Calculated properties

We ran r²SCAN on HSE06 geometries on interstitial Fe (Fe_i) in GaN (charge +1, spin 3/2, about C3v symmetry, nucleus: N with 4 Ga at 1.94 to 2.09 Å and 1 Fe at 2.11 Å, 2.11 Å from the atom with the most spin, mean of 3 alike) (remark: in a test radical the isotropic part was over 25% off the all-electron value) and found that its ¹⁴N isotropic hyperfine coupling constant is 4.93 MHz and its ¹⁴N anisotropic hyperfine constant b (A∥ = a + 2b) is 0.46 MHz.

When a N interstitial (N_i) in beta-Si3N4 (charge -2, spin 1/2, about C1 symmetry, nucleus: N with 3 Si at 1.70 to 1.83 Å, 2.3 Å from the atom with the most spin) is calculated with hybrid DFT (HSE06) (remark: this charge is never the stable one), the ¹⁴N isotropic hyperfine coupling constant is 6.45 MHz, the ¹⁴N anisotropic hyperfine constant b (A∥ = a + 2b) is 5.07 MHz, the ¹⁴N nuclear quadrupole coupling constant is -2.10 MHz, the η_EFG is 0.23, the Voronoi atomic spin population ρ is 0.088 electrons and the s-projected spin magnetization within the atom's PAW sphere is 0.003 electrons.

We ran DD-PBE0 on HSE06 geometries on a vacancy of N next to interstitial H in Si2N2O [Cmc21] (charge +1, spin 1/2, about C1 symmetry, nucleus: N with 3 Si at 1.70 to 1.73 Å, 3.17 Å from the atom with the most spin) (remark: this charge is never the stable one) and found that its ¹⁴N isotropic hyperfine coupling constant is 17.6 MHz, its ¹⁴N anisotropic hyperfine constant b (A∥ = a + 2b) is 2.79 MHz, its ¹⁴N nuclear quadrupole coupling constant is -2.25 MHz and its Voronoi atomic spin population ρ is 0.055 electrons.

We ran r²SCAN on HSE06 geometries on a vacancy of B next to a vacancy of N in BN [F-43m] (charge -1, spin 1/2, about Cs symmetry, nucleus: N with 3 B at 1.51 to 1.52 Å, with the most spin) (remark: in a test radical the isotropic part was over 25% off the all-electron value) and found that its ¹⁴N isotropic hyperfine coupling constant is 66.4 MHz and its ¹⁴N anisotropic hyperfine constant b (A∥ = a + 2b) is 31.0 MHz.

We ran PBEsol on HSE06 geometries on a C substitutional on Al (C_Al) in AlN (charge -2, spin 1/2, about Cs symmetry, nucleus: N with 4 Al at 1.83 to 1.89 Å, 2.75 Å from the atom with the most spin) (remark: this charge is never the stable one) and found that its ¹⁴N isotropic hyperfine coupling constant is 7.16 MHz, its ¹⁴N anisotropic hyperfine constant b (A∥ = a + 2b) is 1.14 MHz, its ¹⁴N nuclear quadrupole coupling constant is -0.48 MHz and its Voronoi atomic spin population ρ is 0.023 electrons.

When a complex of a N substitutional on O and a N substitutional on O (N_O–N_O) in α-Al2O3 [R-3c, no. 167] (charge +1, spin 1/2, about C1 symmetry, nucleus: N with 1 N at 1.42 Å and 3 Al at 1.93 to 2.05 Å, part of the defect and with the most spin) is calculated with DD-PBE0 on HSE06 geometries, the ¹⁴N isotropic hyperfine coupling constant is 22.6 MHz, the ¹⁴N anisotropic hyperfine constant b (A∥ = a + 2b) is 29.9 MHz, the ¹⁴N nuclear quadrupole coupling constant is -5.25 MHz and the Voronoi atomic spin population ρ is 0.570 electrons.

We ran DD-PBE0 on HSE06 geometries on a N substitutional on O (N_O) in zircon-type ZrSiO4 (charge 0, spin 1/2, about Cs symmetry, nucleus: N with 1 Si at 1.71 Å and 2 Zr at 2.19 to 2.28 Å, part of the defect and with the most spin) and found that its ¹⁴N isotropic hyperfine coupling constant is 21.6 MHz, its ¹⁴N anisotropic hyperfine constant b (A∥ = a + 2b) is 38.5 MHz, its ¹⁴N nuclear quadrupole coupling constant is 6.03 MHz and its Voronoi atomic spin population ρ is 0.870 electrons.

We ran hybrid DFT (HSE06) on a complex of the vacancy and substitutional N (V_Si–N_Si) in Si (charge 0, spin 1/2, about Cs symmetry, nucleus: N with 3 Si at 1.83 Å, part of the defect, 4.41 Å from the atom with the most spin) and found that its ¹⁴N isotropic hyperfine coupling constant is 0.38 MHz, its ¹⁴N anisotropic hyperfine constant b (A∥ = a + 2b) is 0.22 MHz, its ¹⁴N nuclear quadrupole coupling constant is -3.39 MHz, its η_EFG is 0.02, its Voronoi atomic spin population ρ is 0.005 electrons and its spin-up minus spin-down p occupation in the atom's PAW sphere is 0.002 electrons.